DFT results

crystal & theory & shortest adsorbate-to-substrate C–Ru bond distance [Å] & largest C-C bond length inside the adsorbate [Å] \\
\hline
cyclic adsorbate cyclo[C(CHC)CHCHCHCHCH] on a Ru(0001) slab & rev-vdW-DF2 & 2.02 & 1.46 \\